wurtzite AlN containing 8.33 at.% boron relative to total cations, (0001) film at -1% biaxial strain, one quasi-random Al44B4N48 cell, lowest unconstrained path found for polarization reversal in 48 formula units / HSE06 on r²SCAN+rVV10 geometries / calculated band gap (at the transition state) 5.4 eV
ZrO2:Ba (Pca2₁, 3.12% cation-site substitution, 1.56% of O sites vacant for charge balance), (001) film at -2% biaxial strain, one quasi-random Zr31BaO63 cell / HSE06 on r²SCAN+rVV10 geometries (remark: not checked against measurements) / calculated band gap (counting any defect levels) 5.4 eV
tetragonal P42/nmc phase of HfO2 with Si on 3.12% of the cation sublattice and charge-uncompensated vacancies on 1.56% of the O sublattice, stress-free, one quasi-random Hf31SiO63 cell / GGA-PBEsol (remark: not checked against measurements) / calculated band gap (counting any defect levels) 1.5 eV
4-formula-unit SrTiO3 perovskite supercell with 3 Ba substituted for Sr, lowest arrangement found, (001) film clamped to the lattice of LaNiO3, space group P4mm / r²SCAN+rVV10 (remark: not checked against measurements; for one orientation of the dopants) / calculated band gap 2.3 eV
(11-20)-plane 180° domain wall of wz-CdSe, the armchair inversion boundary, at -3% biaxial strain across the polar axis / HSE06 on r²SCAN+rVV10 geometries (remark: not checked against measurements; small changes of the gap are unreliable) / calculated band gap (of a single domain, on the supercell's k-mesh) 1.5 eV / calculated band gap (with the walls, on the supercell's k-mesh) 1.5 eV / VBM shift relative to a single domain 0.01 eV / ΔE_c relative to a single domain 0.06 eV
Mg-Ti co-doped wurtzite AlN with 8.33% Mg and 8.33% Ti on the cation sites, (0001) film at +1% biaxial strain, one quasi-random Al40Mg4Ti4N48 cell / HSE06 on r²SCAN+rVV10 geometries (remark: this method missed its lab check) / calculated band gap (counting any defect levels) 3.1 eV
Hf0.5Zr0.5O2:Pb (Pca2₁, 3.12% cation-site substitution, 1.56% of O sites vacant for charge balance), stress-free, one quasi-random Zr16Hf15PbO63 cell, lowest unconstrained path found for polarization reversal in 32 formula units / HSE06 on r²SCAN+rVV10 geometries (remark: the saddle is unconfirmed) / calculated band gap (at the transition state) 4.4 eV
the 180° domain wall on (21-30) in wurtzite MgS, an IDB* with a kink every 2½ cells, whose step moves those kinks, at +3% biaxial strain across the polar axis / HSE06 on r²SCAN+rVV10 geometries (remark: not checked against measurements; small changes of the gap are unreliable) / calculated band gap (of a single domain, on the supercell's k-mesh) 4.1 eV / calculated band gap (with the walls, on the supercell's k-mesh) 4.1 eV / VBM shift relative to a single domain 0.04 eV / ΔE_c relative to a single domain 0.00 eV
a bilayer of α-In2Se3-type In2S3 (fourfold side up) on α-In2Se3-type In2S3 (fourfold side down) in AbBcA BcAaB stacking, sites lettered from the bottom, anions in capitals / optB86b-vdW (remark: not checked against measurements) / calculated band gap 0.9 eV
antipolar orthorhombic (Pbca) HfO2 with In on 3.12% of the cation sites and Nb on 3.12% of the cation sites, stress-free, one quasi-random Hf30InNbO64 cell / GGA-PBEsol (remark: not checked against measurements) / calculated band gap (counting any defect levels) 3.2 eV
monoclinic (P21/c) Hf0.5Zr0.5O2 with Ce on 6.25% of the cation sites, clamped to the polar phase's (001) plane at +2% biaxial strain, in its own lowest orientation, one quasi-random Hf15Zr15Ce2O64 cell / HSE06 on r²SCAN+rVV10 geometries (remark: not checked against measurements) / calculated band gap (counting any defect levels) 4.1 eV
polar orthorhombic (Pca21) HfO2 with Al on 6.25% of the cation sites and Ta on 6.25% of the cation sites, (001) film at -2% biaxial strain, one quasi-random Hf28Al2Ta2O64 cell / HSE06 on r²SCAN+rVV10 geometries (remark: not checked against measurements) / calculated band gap (counting any defect levels) 5.4 eV
tetragonal (P42/nmc) ZrO2 with Ce on 6.25% of the cation sites, clamped to the polar phase's (111) plane at 0% biaxial strain, in its own lowest orientation, one quasi-random Zr30Ce2O64 cell / HSE06 on r²SCAN+rVV10 geometries (remark: not checked against measurements) / calculated band gap (counting any defect levels) 4.3 eV
perovskite BaTiO3, (001) film at -3% biaxial strain, space group P4mm / r²SCAN+rVV10 (remark: not checked against measurements) / calculated band gap 2.3 eV
wurtzite Ga0.75Sc0.25N containing 2.08 at.% gadolinium relative to total cations, stress-free, one quasi-random Ga35Sc12GdN48 cell / HSE06 on r²SCAN+rVV10 geometries (remark: this method missed its lab check; 4f levels left out) / calculated band gap (counting any defect levels) 3.6 eV
rock-salt ZnO in Fm-3m / G0W0@PBEsol on r²SCAN+rVV10 geometries (remark: not checked against measurements) / calculated band gap 2.7 eV; vs lab value: ZnO (phase not stated): band gap = 3.4 eV (Zn-excess phosphor)
tetragonal (P42/nmc) ZrO2 with N on 6.25% of the anion sites and compensating vacancies on 3.12% of the O sites, stress-free, Zr32O58N4 cell / r²SCAN+rVV10 (remark: not checked against measurements) / calculated band gap (counting any defect levels) 3.9 eV
rutile TiO2 with 1 Ti replaced by Mg and 2 O by F in a supercell of 8 formula units, lowest arrangement found, stress-free, space group C2/m / DFT-LDA (remark: not checked against measurements) / calculated band gap 2.1 eV
charge-compensated Mo-doped monoclinic ZrO2 (P21/c) with Mo on 6.25% of the metal sites and metal vacancies on 3.12% of the metal sites, stress-free, one quasi-random Zr29Mo2O64 cell / HSE (remark: not checked against measurements) / calculated band gap (counting any defect levels) 3.4 eV
layered hexagonal (held flat) AlN with Li on 4.17% of the cation sites and Ti on 8.33% of the cation sites, stress-free, one quasi-random Al42Ti4Li2N48 cell / HSE06 on r²SCAN+rVV10 geometries (remark: this method missed its lab check) / calculated band gap (counting any defect levels) 2.7 eV
rutile TiO2 with 1 Ti replaced by La and 1 O by F in a supercell of 16 formula units, lowest arrangement found, stress-free, space group Cm / r²SCAN+rVV10 (remark: not checked against measurements; the rutile cell is partly reconstructed; the rutile cell can't hold a distortion that may lower it) / calculated band gap 2.3 eV
rutile TiO2 with 2 Al_Ti and 1 V_O per 24-f.u. cell, lowest arrangement found, stress-free, space group Amm2 / HSE06 on r²SCAN+rVV10 geometries (remark: not checked against measurements) / calculated band gap 3.5 eV
Mg-doped rocksalt GaN with 6.25% cation substitution and charge-compensating vacancies on 2.08% of the nitrogen sites, stress-free, one quasi-random Ga45Mg3N47 cell / HSE06 on r²SCAN+rVV10 geometries (remark: this method missed its lab check) / calculated band gap (counting any defect levels) 1.7 eV
wurtzite Al0.75Sc0.25N with Ga on 8.33% of the cation sites, (0001) film at +1% biaxial strain, one quasi-random Al32Sc12Ga4N48 cell / HSE06 on r²SCAN+rVV10 geometries (remark: this method missed its lab check) / calculated band gap (counting any defect levels) 4.6 eV
Zr-doped monoclinic HfO2 (P21/c, 25% of cation sites) with the dopants successively filling adjacent cation planes perpendicular to the a axis of the polar phase, stress-free, Hf24Zr8O64 cell / HSE06 on r²SCAN+rVV10 geometries / calculated band gap (counting any defect levels) 5.4 eV
yttrium and niobium co-doped tetragonal-phase ZrO2 (P42/nmc), at 6.25% and 6.25% of cation sites, respectively, clamped to the polar phase's (001) plane at -2% biaxial strain, in its own lowest orientation, one quasi-random Zr28Y2Nb2O64 cell / DFT-LDA (remark: not checked against measurements) / calculated band gap (counting any defect levels) 3.2 eV
5-layer stack of WS2 in AbA BcB CaC AcA CbC stacking, sites lettered from the bottom, anions in capitals / DFT-LDA (remark: not checked against measurements) / calculated band gap 0.9 eV
P21/c monoclinic phase of HfO2 with Gd dopants on 12.5% of cation sites and Nb co-dopants on 12.5%, stress-free, one quasi-random Hf24Gd4Nb4O64 cell / HSE (remark: not checked against measurements; 4f levels left out) / calculated band gap (counting any defect levels) 4.4 eV
Ti-substituted GaN in the zinc blende structure, 12.5% of cation sites, charge-balanced by empty cation sites (4.17% of cation sites), stress-free, one quasi-random Ga40Ti6N48 cell / GGA-PBEsol (remark: the same calculation in HSE06 missed its lab check) / calculated band gap (counting any defect levels) 1.3 eV
P21/c monoclinic phase of ZrO2 with Mg dopants on 3.12% of cation sites and Nb co-dopants on 6.25%, stress-free, one quasi-random Zr29Nb2MgO64 cell / HSE (remark: not checked against measurements) / calculated band gap (counting any defect levels) 4.6 eV
Mg-Ta co-doped wurtzite AlN with 25% Mg and 12.5% Ta on the cation sites, (0001) film at -1% biaxial strain, one quasi-random Al30Mg12Ta6N48 cell / r²SCAN (remark: the same calculation in HSE06 missed its lab check) / calculated band gap (counting any defect levels) 1.9 eV
rock salt Al0.75Sc0.25N with Ti on 12.5% of the cation sites and compensating vacancies on 4.17% of the cation sites, stress-free, one quasi-random Al28Sc12Ti6N48 cell / DFT-LDA (remark: the same calculation in HSE06 missed its lab check) / calculated band gap (counting any defect levels) 0.3 eV